BaSrLaBiO6 [P-1]; r2SCAN; elastic tensor component C<sub>24</sub> -1.8 GPa; elastic tensor component C<sub>25</sub> -5.9 GPa; elastic tensor component C<sub>26</sub> 4.7 GPa; elastic tensor component C<sub>34</sub> -4.9 GPa; elastic tensor component C<sub>35</sub> 4.1 GPa; elastic tensor component C<sub>36</sub> 0.5 GPa
Ge<sub>3</sub>Ir<sub>2</sub>Te<sub>3</sub> [R-3, no. 148]; r2SCAN; electron effective mass m* 0.32 m₀
Mg<sub>3</sub>PtIn<sub>3</sub>Ge<sub>2</sub> [P-62m, no. 189]; r2SCAN; V/N 20.6 A^3/atom
Rh<sub>3</sub>CuZn<sub>4</sub> [I4/mmm, no. 139]; r2SCAN; worst-axis resistivity scaling figure of merit ρ<sub>0</sub> × λ 16.4 ×10⁻¹⁶ Ω m²
LaCu<sub>7</sub>O<sub>12</sub> [Im-3, no. 204]; r2SCAN; maximum local spin magnetic moment μ<sub>spin</sub> within a sphere 0.75 μB; energy of the most stable non-altermagnetic spin configuration with respect to the most stable altermagnetic one -62 meV per magnetic atom
Ag2As3Se6 [C2/m]; r2SCAN; silver 4d density of states at the Fermi energy per eV per silver atom 0.17; arsenic 4s density of states at the Fermi energy per eV per arsenic atom 0.17; arsenic 4p density of states at the Fermi energy per eV per arsenic atom 0.044; selenium 4p density of states at the Fermi energy per eV per selenium atom 0.47
ordered Sr<sub>0.5</sub>Ca<sub>0.5</sub>PdIn<sub>2</sub> [Amm2, no. 38]; r2SCAN; unscreened Drude plasma energy 4.40 eV; minimum Drude plasma frequency over polarization directions 3.85 eV; lowest plasmon frequency 11.13 eV; LSPR quality factor −ε′/ε″ (λ = 633 nm) 0.14; solar absorptance of an opaque sample 40 %; luminous transmittance of a 10 nm thick film 27 %
C12H8F2OS [P-1]; r2SCAN+rVV10; energy above the convex hull 290 meV/atom; cohesive energy 5.14 eV per atom; volumetric mass density 1.67 g/cm³
C<sub>9</sub>H<sub>7</sub>Cl<sub>2</sub>NO [P-1, no. 2]; r2SCAN+rVV10 shifted to the HSE06 gap; E<sub>onset</sub> (direct absorption, α = 1/μm) 2.91 eV; calculated energy difference ΔE (absorption onset minus band gap) 0.21 eV; E<sub>onset</sub> (direct absorption, α = 10/μm) 3.05 eV; α<sub>dir</sub>(589 nm) 0.00 per μm; ideal solar cell efficiency for a 0.5 μm thick absorber with direct absorption only 5.4 %
Ba<sub>2</sub>MgPt<sub>3</sub>Sn<sub>4</sub> [P-4m2, no. 115]; r2SCAN; perceptual lightness L* 76; redness (a*) 0.00; CIELAB b* 16; colour coordinate C* (CIELAB) 16
LaInGeS<sub>4</sub> [P2<sub>1</sub>, no. 4]; r2SCAN+rVV10; calculated minimum direct energy gap 1.88 eV
YAuSb [P6<sub>3</sub>/mmc, no. 194]; r2SCAN; Y 4d orbital occupancy per atom 2.1; E<sub>F</sub>-referenced center of mass of the occupied Y 4d partial DOS -3.41 eV; Au 5d orbital occupancy per atom 9.6; E<sub>F</sub>-referenced center of mass of the occupied Au 5d partial DOS -5.79 eV; Sb 5s orbital occupancy per atom 1.6; E<sub>F</sub>-referenced center of mass of the occupied Sb 5s partial DOS -10.57 eV
SrCuF4 [Cmc21]; r2SCAN+U; Bader partial charge averaged over Sr sites 1.75 e; Bader partial charge averaged over Cu sites 1.44 e; Bader partial charge averaged over F sites -0.80 e
Ba2CoO4 [P21/c]; r2SCAN+U; band gap pressure coefficient -17.4 meV/GPa; calculated band-gap deformation potential dE_g/d ln V 1.07 eV; calculated logarithmic volume derivative of the minimum direct bandgap 1.07 eV; slope of ln(magnetic moment) vs. ln(volume) 0.05; bulk modulus (K) 61.6 GPa
Ti<sub>4</sub>GaC<sub>2</sub>Bi [P-6m2, no. 187]; r2SCAN; average Bader volume per Ti atom 10.0 Å^3; average Bader volume per Ga atom 23.2 Å^3; average Bader volume per C atom 14.0 Å^3; average Bader volume per Bi atom 26.8 Å^3
C<sub>11</sub>H<sub>12</sub>ClN<sub>3</sub>S<sub>2</sub> [P-1, no. 2]; r2SCAN+rVV10; electron effective mass along an axis tilted 14 degrees from [10−1] 2.3 m₀; electron effective mass at 15° from the normal to the ac plane 11 m₀; electron effective mass along an axis tilted 10 degrees from [101] 17 m₀